First-principles data

Task: estimate the r2SCAN+rVV10 result for monoclinic AcBi3S6 (space group P2_1/m).
Answer: electrons per atom (filled shells, Bi 6s) 2.0, band centre from the valence band top (filled shells, Bi 6s) -9.83 eV, electrons per atom (filled shells, Bi 6p) 2.1, electrons per atom (filled shells, Ac 6d) 1.8, electrons per atom (filled shells, Ac 5f) 0.5 and band centre from the valence band top (filled shells, Ac 5f) -2.88 eV

Task: estimate the r2SCAN+rVV10 result for triclinic C12H14Cl2Te (space group P-1).
Answer: electrons per atom (filled shells, C 2p) 3.2, electrons per atom (filled shells, H 1s) 0.7, band centre from the valence band top (filled shells, H 1s) -4.69 eV, electrons per atom (filled shells, Te 5s) 1.7, band centre from the valence band top (filled shells, Te 5s) -10.74 eV and electrons per atom (filled shells, Te 5p) 2.9

Q: What does r²SCAN give for hexagonal YCo2Al9 (space group P6/mmm)?
A: The electrons per atom (filled shells, Y 4d) is 1.9, the band centre from the Fermi level (filled shells, Y 4d) is -2.49 eV, the electrons per atom (filled shells, Co 3d) is 8.2, the band centre from the Fermi level (filled shells, Co 3d) is -2.40 eV, the electrons per atom (filled shells, Al 3p) is 2.2 and the band centre from the Fermi level (filled shells, Al 3p) is -4.05 eV.

Task: estimate the r²SCAN result for monoclinic Au2AlSn (space group P2_1/m).
Answer: electrons per atom (filled shells, Sn 5p) 2.5 and band centre from the Fermi level (filled shells, Sn 5p) -3.76 eV